Computed values

AsB3P2 (P3m1) by LAK => calculated max. energy gap near EF 1.557 eV, calculated electronic gap between occupied and empty levels 1.557 eV
intermetallic Ti6RhCu (I4/mmm) by HSE06 hybrid DFT => calculated energy band gap 0.00 eV
N2OTaY(010) surface (Pmc21), 18.4 Å film by HSE06 hybrid DFT => nearest-neighbor distance averaged over all atoms 2.021 Å, extent of the slab's atomic coordinates along the surface normal 16.78 Å, shortest interatomic distance 1.886 Å
manganese(II) fluoride (Pbcn), neutral manganese vacancy, 24-atom cell by DFT-LDA => calculated electronic gap between occupied and empty levels 0.378 eV
intermetallic Ta6RhPt5(001) surface (Immm), 11.8 Å film by r²SCAN+SOC => DOS within ~0.2 eV of EF 0.807 states/eV per atom
Ti2VSe6 (titanium vanadium selenide) (C2/m) by HSE06+D3(BJ) => DOS within ~0.2 eV of EF 0.182 states/eV per atom, spin polarisation of the electronic states near the Fermi level 26.01 %, maximum spin magnetic moment on a single atom 1.737 μ_B
BaCuN (barium copper nitride) (P42/mmc), zinc-for-copper substitution, 1 in 8 by r2SCAN meta-GGA => a-axis length 3.779 Å, lattice parameter c 8.260 Å, ⟨d⟩ from the doped site to its 2 NNs 1.870 Å, ΔV_atom/V_atom 0.884 %
ordered In0.5Al0.375Ga0.125S0.75Se0.25, 2D slab by r2SCAN meta-GGA => conduction-band effective mass 0.34 m₀
6H-silicon carbide, oxygen-for-carbon substitution (site 3 of 3), 1 in 24 by HSE06 hybrid DFT (remark: doubtful: the cell, or its vacuum, may be too small for this result) => calculated max. energy gap near EF 0.977 eV, calculated electronic gap between occupied and empty levels 0.977 eV [measured: undoped SiC (6H, P63mc): band gap 3.05 eV]
intermetallic PtNiCu6 (C2/m), neutral nickel-on-platinum antisite defect, 32-atom cell by DFT (PBEsol) => DOS within ~0.4 eV of EF 0.584 states/eV per atom
intermetallic Sc2ZrGa2 (P4/mbm) by HSE06 hybrid DFT => calculated energy band gap 0.00 eV
ordered Au2MgSi0.5Ge0.5S3Se (Cm) by DFT-LDA (remark: doubtful: it includes the strain energy of another functional's geometry) => enthalpy of mixing ΔH_mix from the Cm end members Au2MgSiS3Se and Au2MgGeS3Se 0.362 meV per atom
ordered PbS0.2Se0.8 (I4/m) by PET-OMat-S (machine-learned potential) => minimum optical phonon frequency ω_min at the Γ point (imaginary modes negative) -34.91 cm⁻¹
delafossite CuInO2 (R-3m) by r²SCAN+D3(BJ)-ATM => calculated max. energy gap near EF 0.703 eV, calculated electronic gap between occupied and empty levels 0.703 eV
intermetallic Nb10Mo(001) surface (C2/m), 6.2 Å film by r2SCAN meta-GGA => DOS within ~0.2 eV of EF 1.077 states/eV per atom
Ca6NSSn2 (Fm-3m), indium-for-tin substitution, 1 in 8 by r²SCAN+rVV10 => DOS within ~0.4 eV of EF 0.460 states/eV per atom
M'-yttrium tantalate, tin-for-tantalum substitution, 1 in 4 by DFT (PBEsol) => substitution energy E_sub 6.79 eV
Mg4ScZn5 (P4/mmm), (110) surface, 4.6 Å film by AM05 (remark: doubtful: it includes the strain energy of another functional's geometry) => surface energy γ 1.08 J/m^2
AsTaTe(001) surface (Immm), 19.3 Å film by BLYP => DOS within ~0.2 eV of EF 0.607 states/eV per atom
intermetallic Ru2CoAl3 (I4/mmm), iron-for-cobalt substitution, 25% Fe by mBEEF => spin polarisation of the electronic states near the Fermi level -13.54 %, cell spin magnetic moment 2.978 μ_B, maximum spin magnetic moment on a single atom 2.497 μ_B
Hf3S5Se (Cm) by r²SCAN+D3(BJ) (remark: doubtful) => conduction-band effective mass 0.60 m₀
D022 Pd3V(100) surface, 7.6 Å film by DFT (PBEsol) (remark: not the ground state) => nearest-neighbor distance averaged over all atoms 2.576 Å, extent of the slab's atomic coordinates along the surface normal 5.787 Å, shortest interatomic distance 2.542 Å
Nb (Im-3m) by BEEF-vdW => DOS within ~0.4 eV of EF 1.510 states/eV per atom
intermetallic Nb3Au2 (I4/mmm), lanthanum-for-niobium substitution (next to 5 Au and 9 Nb), 1 in 15 by vdW-DF3-opt1 (remark: doubtful: it includes the strain energy of another functional's geometry) => substitution energy E_sub 1.10 eV
ordered Cd0.25Zn0.75S(11-20) surface (R3m), 9.6 Å film by Stillinger-Weber (force field) => surface energy γ 1.08 J/m^2
ordered Cd0.2Hg0.8Te (I-4) by DFT (PBEsol) => arithmetic mean of the Voigt and Reuss shear moduli 14.00 GPa, VRH Young's modulus 37.80 GPa, elastic stiffness c11 57.05 GPa, elastic stiffness c12 32.07 GPa, elastic stiffness c13 36.56 GPa [measured: Cd0.2Hg0.8Te (alloy, F-43m): Young's modulus 48.1 GPa (single crystal, (111) face, Bridgman-grown)]
Ba3SrTa2O9 (barium strontium tantalum oxide) (P-3m1), cesium-for-barium substitution (12-fold site), 11.1% Cs by DFT-LDA => calculated max. energy gap near EF 3.248 eV, calculated electronic gap between occupied and empty levels 0.000 eV
Ag2SnSb (silver tin antimonide) (P21/m), neutral silver-on-tin antisite defect, 32-atom cell by rev-vdW-DF2 => DOS within ~0.4 eV of EF 0.374 states/eV per atom
FrNaH2 (francium sodium hydride) (P4/nmm), neutral sodium vacancy, 32-atom cell by r2SCAN meta-GGA (remark: doubtful: the cell's symmetry or starting geometry may have kept it from a lower structure) => mean radial displacement of the defect's first coordination shell (positive outward) 0.313 Å, maximum atomic displacement in the host lattice 0.400 Å
Bi4SSe5 (Cm) by HSE06+D3 => density 7.300 g/cm^3, nearest-neighbor distance averaged over all atoms 2.842 Å, a-axis length 19.76 Å, unit-cell parameter b 4.113 Å, lattice parameter c 7.122 Å, conventional-cell β 96.97 °
SrTa4O11 (P6322), Ge substituting for O (site 3 of 3), 1 in 22 by optB86b-vdW => calculated max. energy gap near EF 2.248 eV, calculated electronic gap between occupied and empty levels 0.643 eV
Y3RhGa3Si2 (P-62m), (10-10) surface, 17.7 Å film by r2SCAN meta-GGA => surface energy γ 1.22 J/m^2